{"compound": "tetragonal Ag2CuInS4 (100)", "space_group": "I-4, no. 82", "system": "11.2 Å thick film", "method": "GGA-PBEsol", "surface energy γ [J/m2]": 0.41}
{"compound": "tetragonal ordered W0.5Mo0.5GeSi (110)", "space_group": "P4/mmm, no. 123", "system": "4.6 Å thick film", "method": "HSE", "remark": "doubtful: it includes the strain energy of another functional's geometry", "surface energy γ [J/m2]": 2.26}
{"compound": "orthorhombic Ni3Al (001)", "space_group": "Pmmn, no. 59", "system": "12.8 Å thick film", "method": "HSE", "remark": "doubtful: it includes the strain energy of another functional's geometry", "surface energy γ [J/m2]": 2.03}
{"compound": "tetragonal SrGaAlSe4 (101)", "space_group": "P4/nbm, no. 125", "system": "7.2 Å thick film", "method": "PBEsol+D3", "remark": "doubtful: it includes the strain energy of another functional's geometry", "surface energy γ [J/m2]": 0.82}
{"compound": "TaPd2Cu", "space_group": "I4/mmm", "system": "(100) surface, 3.8 Å film", "method": "rev-vdW-DF2", "surface energy γ [J/m2]": 2.31}
{"compound": "CoPtNi3Al3", "space_group": "P4mm", "system": "(110) surface, 10.0 Å film", "method": "BEEF-vdW", "remark": "doubtful: it includes the strain energy of another functional's geometry", "surface energy γ [J/m2]": 1.82}
{"compound": "CsSnSe3", "space_group": "P-1", "system": "(100) surface, 17.7 Å film", "method": "TM", "remark": "doubtful: it includes the strain energy of another functional's geometry", "surface energy γ [J/m2]": 0.20}
{"compound": "monoclinic Nb2CoSi2 (010)", "space_group": "C2/m, no. 12", "system": "3.7 Å thick film", "method": "r2SCAN+rVV10", "surface energy γ [J/m2]": 2.92}
{"compound": "Mn4AlC2As", "space_group": "P-6m2", "system": "(11-20) surface, 7.3 Å film", "method": "HISS", "remark": "doubtful: it includes the strain energy of another functional's geometry", "surface energy γ [J/m2]": 1.25}
{"compound": "TaIr2Ga", "space_group": "I4/mmm", "system": "(100) surface, 8.0 Å film", "method": "rMS-RPBEl", "surface energy γ [J/m2]": 2.68}
{"compound": "HfTa4Ir5", "space_group": "P4/mmm", "system": "(110) surface, 8.1 Å film", "method": "PET-OMat-S (machine-learned potential)", "surface energy γ [J/m2]": 2.46}
{"compound": "trigonal Rb2NaIrBr6 (10-10)", "space_group": "P-3m1, no. 164", "system": "12.7 Å thick film", "method": "r²SCAN", "surface energy γ [J/m2]": 0.11}